When Cs2NpBr4Cl2 (C2/m) is calculated with r2SCAN+rVV10, the CBM effective mass is 14.00 m0.
When PtMn3S8 (#166) is calculated with r2SCAN+rVV10, the calculated energy band gap is 0.72 eV.
When MgAg2K3F9 (#123) is calculated with r²SCAN, the C_abs/V of a small sphere in water (400–700 nm) is 7.7 μm²/μm³ and the C_abs/V of a small sphere in water (700–1350 nm) is 45 μm²/μm³.
We ran r²SCAN on Sr3Ga2Ge4 (C2/m) and found that its nearest-neighbour Ga–Ge distance is 2.52 angstrom, its smallest germanium–germanium separation d_min is 2.62 angstrom and its nearest-neighbour Sr–Ge distance is 3.09 angstrom.
When Mn2Ge3O8 (#12) is calculated with r2SCAN+U, the electron mass parallel to the b-axis is 0.31 m0, the electron effective mass me* along the c direction is 0.34 m0 and the conduction-band effective mass along the bc-plane normal is 0.39 m0.
We ran r²SCAN on AuPt2Sr8 (#12) and found that its electronic density of states at the Fermi level N(EF) is 0.63 per eV per atom.
When Ag6MgSr2 (#164) is calculated with r²SCAN, the mean Bader atomic volume of strontium is 19.9 Å³, the mean Bader atomic volume of magnesium is 9.0 Å³ and the mean Bader atomic volume of silver is 26.6 Å³.
When Ir4Nb3Mg (#123) is calculated with r²SCAN, the N(EF) including spin-orbit coupling is 0.83 per eV per atom and the cohesive energy with SOC is 6.33 eV atom⁻¹.
When GaVHf (#139) is calculated with r²SCAN, the V spin moment magnitude (with SOC) is 1.50 μ_B.
When TiCsGeI6 (#5) is calculated with r2SCAN+U+rVV10, the nearest-neighbour Ti–I distance is 2.82 angstrom, the nearest-neighbour Ge–I distance is 2.94 angstrom and the nearest-neighbour Cs–I distance is 3.77 angstrom.
We ran r2SCAN+U on NiTi4O20P4 (#14) and found that its Js is 0.13 T.
When ScMgRu (Cmcm) is calculated with r²SCAN, the mean net atomic charge of Sc from Bader analysis is 1.45 e, the mean net atomic charge of Mg from Bader analysis is 1.35 e and the mean net atomic charge of Ru from Bader analysis is -2.80 e.
When Mo4Nb3Ta (#47) is calculated with r²SCAN, the mean Bader atomic volume of tantalum is 15.7 Å³, the mean Bader atomic volume of niobium is 15.0 Å³ and the mean Bader atomic volume of molybdenum is 18.1 Å³.
When MnBe4Se5 (#82) is calculated with r²SCAN, the E_form is -0.90 eV atom⁻¹.
We ran r²SCAN on Tm2Au2Sn (P42/mnm) and found that its elastic tensor component C11 is 142 GPa, its elastic tensor component C12 is 86.2 GPa, its elastic tensor component C13 is 67.6 GPa, its elastic tensor component C33 is 132 GPa, its elastic tensor component C44 is 52.2 GPa and its elastic tensor component C66 is 47.9 GPa.
We ran r²SCAN on Y3Mg7 (C2/m) and found that its electronic density of states at the Fermi level N(EF) is 0.67 per eV per atom.
We ran r²SCAN on IrYBa2O6 (#225) and found that its Ir local moment is 0.85 μ_B and its O local moment is 0.12 μ_B.
When K2PbSnS4 (Pmn21) is calculated with r2SCAN+rVV10, the occupied Sn 5s band centre relative to the VBM is -7.88 eV, the Sn 5p PDOS per atom integrated over occupied states is 2.0, the S 3p PDOS per atom integrated over occupied states is 4.9 and the occupied S 3p band centre relative to the VBM is -1.48 eV.
When Sn7Cu2La3 (#65) is calculated with r²SCAN, the bare Drude plasma energy is 3.68 eV, the smallest principal value of unscreened ħω_p is 2.74 eV, the lowest plasmon energy ħω_pl is 12.94 eV, the quasi-static Q_LSPR (−ε1/ε2) at 633 nm is 0.23, the solar absorptance at zero transmittance is 35 % and the VLT (10 nm film) is 22 %.
When Li6CoFeC2O14P2 (#6) is calculated with r2SCAN+U, the hole eff. mass (a direction) is 3.0 m0.
We ran r²SCAN on BiPd14Mn (#123) and found that its ωp is 3.56 eV, its √⟨v_F²⟩ is 2.66 ×10⁵ m/s, its bulk resistivity × electron mean free path is 11.9 ×10⁻¹⁶ Ω m², its minimum plasma frequency is 3.29 eV, its largest principal value of ωp is 3.69 eV and its resistivity × MFP along the best axis is 11.3 ×10⁻¹⁶ Ω m².
We ran r²SCAN on Zn2Rh4Sr3 (#12) and found that its electronic density of states at the Fermi level N(EF) is 0.62 per eV per atom.
We ran r²SCAN on ZnAuSrGe2 (#119) and found that its mean net atomic charge of Sr from Bader analysis is 1.41 e, its mean net atomic charge of Au from Bader analysis is -0.80 e, its mean net atomic charge of Zn from Bader analysis is 0.26 e and its mean net atomic charge of Ge from Bader analysis is -0.43 e.
When GaPd5Y (#123) is calculated with r²SCAN, the Ga 4p PDOS per atom integrated over occupied states is 2.1 and the barycentre of the filled part of the Ga 4p band referenced to the Fermi energy is -3.01 eV.